DFT results

When CuMnO2F2 in Cmmm is calculated with rVV10, the magnetic moment is 0.40 μB per atom.
We ran r²SCAN on a neutral Sr vacancy (V_Sr) in trigonal Na2SrO2 in P-3m1, trigonal (45 atoms/cell) and found that its average outward breathing displacement of the defect's nearest neighbours is 0.215 Å and its greatest distance moved by any host atom is 0.215 Å.
When the (100) surface of KCaBrI2 in P21/m (17.5 Å film) is calculated with r²SCAN+D3(BJ), the electron affinity χ is 2.24 eV.
When a neutral Si-on-Pd antisite (Si_Pd) (11-fold site) in tetragonal YPd5Si in P4/mmm, tetragonal (28 atoms/cell) is calculated with r²SCAN-L, the DOS near E_F (about ±0.4 eV) is 0.301 states/eV per atom.
We ran PBEsol+DMFT on Lu at the Sc position (Lu_Sc) in tetragonal Sc2NiAl8 in P4/mmm, tetragonal (1 in every 8 substituted) and found that its highest long-lived on-site d-electron moment in the paramagnetic (PM) phase is 0.033 μ_B and its largest instantaneous d-electron local moment is 0.950 μ_B.
When AsOF in Pna21 is calculated with LDA, the calculated max. energy gap near E_F is 3.766 eV and the calculated energy separation between the highest filled and lowest empty states is 3.766 eV.
When a neutral Sn vacancy (V_Sn) in trigonal SnSb11 in P3m1, trigonal (48-atom simulation cell, Sb-rich chemical potentials) is calculated with PET-OMat-S (machine-learned potential), the defect formation enthalpy ΔH_f is 1.35 eV.
We ran PBEsol on the (001) orthorhombic ScVSb surface in Pnma, orthorhombic (12.6 Å thick film) and found that its DOS near E_F (about ±0.2 eV) is 0.851 states/eV per atom.
We ran LDA on tetragonal Cu3SiTe4 in I-42m, tetragonal and found that its DOS near E_F (about ±0.4 eV) is 0.439 states/eV per atom.
When rhombohedral Hf5NbN6 in R32, rhombohedral is calculated with PBEsol, the ΔE_f is -1.75 eV per atom.
When a neutral Sc vacancy (V_Sc) in tetragonal Sc2PdCu in P4/mmm, tetragonal (32 atoms/cell) is calculated with PBEsol, the DOS near E_F (about ±0.4 eV) is 0.737 states/eV per atom.
We ran r²SCAN on Mo substituting for Ni in PdNiGe in P4/nmm (1 in 8) and found that its lattice parameter a is 3.622 Å, its c is 6.345 Å, its average nearest-neighbor distance at the 8-coordinate dopant site is 2.541 Å and its volumetric strain based on volume per atom is 2.828 %.